the aqueous equilibrium [MoOF5]⁻ + H2O ⇌ [MoOF5(OH)]²⁻ + H⁺
functional: r²SCAN-D4/SMD//B3LYP-D4 with no outer waters and a literature proton hydration energy
remark: the same calculation in ωB97M-V/SMD missed its lab check; the method's mean absolute error on like measurements is 4.0 log units
−log Ka at 25 °C: 13.0

the aqueous equilibrium [TiO(H2O)5]²⁺ ⇌ [Ti(OH)3(H2O)3]⁺ + H⁺
functional: ωB97M-V/C-PCM//B3LYP-D4 with no outer waters and a literature proton hydration energy
remark: the same calculation in ωB97M-V/SMD missed its lab check
−log Ka at 25 °C: -10.7